Simulation summary

- HgCd$_{4}$SeTe$_{4}$ in I$\bar{4}$, P replacing Te (P$_{Te}$), substituted fraction x = 1/12: GGA-PBEsol substitution energy E$_{sub}$ 1.35 eV
- L12 Pd$_{3}$Fe in Pm$\bar{3}$m, Ni replacing Fe (Ni$_{Fe}$), substituted fraction x = 1/8: HSE06 (remark: doubtful: it includes the strain energy of another functional's geometry) substitution energy E$_{sub}$ 1.20 eV
- HgPb$_{5}$Te$_{6}$ in C2/m, S replacing Te (S$_{Te}$) (site 1 of 2), substituted fraction x = 1/24: GGA-PBEsol substitution energy E$_{sub}$ -0.21 eV
- BiPt$_{12}$Mg$_{3}$ in P4/mmm, Zn replacing Pt (Zn$_{Pt}$) (site 3 of 5), substituted fraction x = 1/24: r2SCAN+rVV10 (remark: doubtful: it includes the strain energy of another functional's geometry) substitution energy E$_{sub}$ -0.59 eV